Crystal; Symmetry; System; Functional; Remark; Result
O-doped Cu(111)/bilayer graphene coincidence interface; -; one solute atom per 0.66 nm², matched at 12:13 surface cells, rotated by 16.1°, graphene strained by -1.5% and -1.5%; r2SCAN+rVV10; "not checked against measurements; an idealized interface, with no sites tried inside the graphene"; E_seg,FS (interstitial site in bulk Cu, solute on the Cu fracture surface, negative if favourable) -1.91 eV
SiHBr_ads → SiH_ads + Br_ads on silicon-terminated NbSi2(10-12); -; -; harmonic transition-state theory on rev-vdW-DF2; "this method missed its lab check on barriers; an earlier saddle may be higher"; "log10 of the forward rate constant in s⁻¹ at 200 °C 8.1; log10 of the forward rate constant in s⁻¹ at 300 °C 8.9; log10 of the forward rate constant in s⁻¹ at 400 °C 9.5; log10 k_b (s⁻¹ per site, unit coverages) at 300 °C 3.8"
amorphous InGaZnO4 of low density (5.53 g/cm³); -; O atom (bonded to 1 Ga and 2 Zn at 1.79 to 1.99 Å), defect-free, quenched sample 3; r2SCAN with semicore states; "such values missed their lab check; a learned potential made the glass"; ¹⁷O NMR quadrupolar coupling parameter C_Q 4.90 MHz
Si-terminated bare CoSi2(111) surface (outermost trilayer Si-Co-Si); -; "N atom (in C4H12NSi; bonded to 2 C and Si, and to Si of the surface) of reacted SiH3(NEt2) (split into C4H12NSi (on Co and Si) and H (on Co and Si)), at a coverage of 0.91/nm²"; RPBE ΔSCF on r2SCAN+rVV10 geometries; "its lab check passed, but had no case like this; other products may be lower"; BE(N 1s) relative to the Fermi edge with single-line experimental calibration 399.11 eV
NbHg3F6; P-31m, #162; DFT-r2SCAN optimised crystal structure; LAK; without dispersion, so weakly bound layers or chains may lie too far apart; average carrier speed at the Fermi level 16.2 ×10⁵ m/s
vacuum-separated ZrO2 (101) slab containing 5 cation planes and constructed from the tetragonal structure (space group P42/nmc); -; indexed with a = 3.6 Å, b = 3.6 Å, c = 5.2 Å, coverage of 4 HF per 45 Å² on each surface; r2SCAN+rVV10; "not checked against measurements; sensitive to the arrangement of H; the k-mesh can miss a band edge"; electron affinity measured from the bulk E_C to the mean of the two surface vacuum levels 2.83 eV
(001)-oriented ferroelectric BaTiO3 film (P4mm) sandwiched between short-circuited VN(001) electrodes; -; 17 cation planes thick, ending in TiO2, rock-salt VN strained to fit the film, abrupt single-domain model; r2SCAN+rVV10; "this method missed its lab check; carriers spilled into the film in r2SCAN+rVV10, so barriers and fields reflect a pinned band edge, not the interface; includes any change in the interface's bonding"; "change in electron Schottky barrier height on polarization reversal (P away from minus toward the electrode) 0.10 eV; n-type SBH difference between polarization states (away from minus toward the electrode, scaled to large film thickness) 0.11 eV; effective screening length of the electrodes 0.014 Å"
β-trisilicon tetranitride; -; Mg atom occupying a Si lattice site adjacent to a H interstitial defect (Mg_Si–H_i), charge -1, atom: N with 1 H at 1.05 Å, 2 Si at 1.74 Å and 1 Mg at 2.03 Å, 1.0 Å from the defect; r2SCAN; -; "net Bader charge on N in the ground state -2.08 e; defect-induced change in the Bader charge on nitrogen 0.23 e"